Computed values

With B3LYP-D4/C-PCM with 12 explicit outer waters, we obtain for the [MoO(C₃H₂O₄)(H₂O)₃] species in an aqueous medium (octahedral, singlet, ligand bound by 2 carboxyl O; ligand, in any protonation state: malonate) a mean molybdenum–carboxyl oxygen bond length of 2.087 Å, an average Mo–O(oxo) bond length of 1.683 Å, an average Mo–OH₂ bond length of 2.237 Å, a number of hydrogen bonds accepted from the solute by outer-shell water molecules of 5 and a nHB accepted from outer-shell waters of 4.